Calculated properties

Within r2SCAN, Be3Fe [P4/mmm, tetragonal] (remark: not the ground state) is found to have a computed E_g of 0.0 eV.

Within HSE06, AgCo2CuO4 [P-6m2, hexagonal] is found to have an enthalpy of formation of -1.0 eV per atom.

Al2GaIn2P5 [I-4m2, tetragonal] was studied in PBEsol (remark: doubtful), where its electron band mass equals 0.26 m_0.

Within LDA, PbCdSn2Sb4 [I-4] is found to have an enthalpy of formation of 0.1 eV per atom.

When GaAs (F-43m) is measured, the formation enthalpy is -17.7 kcal/mol (298 K). Within HSE06, gallium(III) arsenide (GaAs) [P4_2/mnm, tetragonal] (remark: doubtful: it includes the strain energy of another functional's geometry) is found to have an enthalpy of formation of -0.4 eV per atom.

Cr3Si-type Mo3Sn (under biaxial strain of +1.6% in the (110) plane) was studied in HSE06, where its cell volume per atom equals 17 A^3/atom.

Within r2SCAN, strontium nitride iodide (Sr2NI) [P6_3/mmc, hexagonal] (under 0.5 GPa) is found to have a lattice parameter a of 4.001 Å, a unit cell dimension c of 15.45 Å, a ρ of 4.904 g/cm³, an avg. NN distance r_NN of 2.852 Å and an average distance from the Sr site to its 3 nearest neighbors of 2.656 Å.

Pd2PtTe3Se3 [R3] was studied in TM, where its enthalpy of formation equals -0.3 eV per atom.